crystal & symmetry & case & method & cubic forces at classical thermal displacements percent of harmonic & four phonon percent of heat carrying phonons scattering & tunnelling percent of conductivity \\
\hline
6H-CdI$_{2}$ & P3m1, trigonal & temp. 300 K & r2SCAN+rVV10 & 25 & 10 & 10 \\
Gd2Hf2O7 & C2/m & at 600 K & r2SCAN & 21 & 17 & 16 \\
tetragonal AsBiO$_{4}$ & I4$_{1}$/a, tetragonal & temp. 600 K & r2SCAN & 20 & 24 & 34 \\
monoclinic AsGeP & P2$_{1}$, monoclinic & temp. 300 K & r2SCAN+rVV10 & 15 & 5 & 0.00 \\
cubic erbium platinum antimonide ErPtSb & F-43m, cubic & temp. 600 K & r2SCAN & 22 & 14 & 3 \\
tetragonal manganese iron fluoride MnFe$_{2}$F$_{6}$ & P4$_{2}$/mnm, tetragonal & temp. 300 K & r2SCAN+U & 24 & 14 & 10 \\
tetragonal Ge$_{2}$OS$_{6}$Sr$_{2}$Zn & P-42$_{1}$m, tetragonal & temp. 600 K & r2SCAN & 25 & 16 & 25 \\
tetragonal Cu$_{2}$FeSe$_{4}$Si & I-42m, tetragonal & temp. 600 K & r2SCAN & 29 & 25 & 6 \\
triclinic Au$_{2}$BaS$_{3}$SeSn & P1, triclinic & temp. 300 K & r2SCAN+rVV10 & 22 & 14 & 8 \\
rhombohedral AcNaPo$_{2}$ & R-3m, rhombohedral & temp. 300 K & r2SCAN+rVV10 & 24 & 15 & 3 \\
orthorhombic As$_{3}$OSr$_{3}$Ta & Pnma, orthorhombic & temp. 300 K & r2SCAN+rVV10 & 17 & 6 & 4 \\
trigonal MnPS$_{3}$ & P-31m, trigonal & temp. 600 K & r2SCAN+rVV10 & 22 & 15 & 10 \\
monoclinic zinc palladium gallium oxide ZnPdGaO$_{4}$ & C2/m, monoclinic & temp. 300 K & r2SCAN & 17 & 3 & 6 \\
Pa6NpN12 & R-3 & at 300 K & r2SCAN & 10 & 3 & 5 \\
monoclinic lutetium tungsten oxide LuWO$_{4}$ & P2/c, monoclinic & temp. 300 K & r2SCAN+U & 14 & 4 & 5 \\
tetragonal Hf$_{2}$La$_{2}$O$_{5}$S$_{2}$ & I4/mmm, tetragonal & temp. 600 K & r2SCAN & 21 & 10 & 7 \\